Simulation summary

With HSE06+SOC, we obtain for the Se-on-Si substitution with 6 Ti and 1 Si neighbours in the film of the a-Ti₀.₅₀Si₀.₅₀-on-Si contact (site 13, sample 8) a segregation energy from the bulk of -2.10 eV and a shift of the electron barrier of 0.0394 eV. With r2SCAN (our DFT code, on a learned potential's structure), we obtain for Mo Σ3(111) with O_i at each of GB sites 1 and 3 (2× cell) a specific resistance of 1.070 fΩ m². Calculations on the silicon atom hop along the Si⁰–Si¹⁺–O path in model A of the Si(111)–SiO₂ interface (entry 19, with Si–Si length 2.30 Å and Si–O–Si bond angle 135°) at an applied strain of -3.0% with PET-MAD (a learned potential) yield a formation energy relative to the atom in crystalline Si of 3.04 eV and a migration barrier of 1.04 eV. Calculations on O/W(110) (30 L O₂ at 400 K) with r2SCAN (VASP) yield an adsorption energy of the last O atoms of -4.25 eV and a mean O adsorption energy of -4.28 eV.